First-principles data

According to mBEEF, NW [Pnma] has a computed band gap of 0.00 eV.

At the rev-vdW-DF2 level, Cd₂H₂O₃ [P3̄m1] shows a bulk modulus of 55 GPa.